DFT results

DFT (PBE) predicts that PtPdSTe [#25] (remark: doubtful: it includes the strain energy of another functional's geometry) has a ΔH_f of -0.26 eV atom⁻¹. DFT (PBE) gives Zn2Mg2S3Te [#38] a ΔH_f of -0.94 eV atom⁻¹. DFT (PBE) gives RuTiCa2O6 [#123] a ΔH_f of -2.43 eV atom⁻¹. PET-OMAD-S (machine-learned potential) predicts that GaAlP2 [Cm] has a ΔH_f of -0.48 eV atom⁻¹. AM05 gives TiZrSi2 [#6] (remark: doubtful: it includes the strain energy of another functional's geometry) a ΔH_f of -0.95 eV atom⁻¹. rev-vdW-DF2 predicts that a sheet of BN [#187] (1 layer) has a ΔH_f of -1.30 eV atom⁻¹. optB88-vdW predicts that Ni2GeSi [Pmn21] has a ΔH_f of -0.32 eV atom⁻¹. MACE-MPA-0 (machine-learned potential) gives Pb5Se3Te2 [#12] a ΔH_f of -0.51 eV atom⁻¹.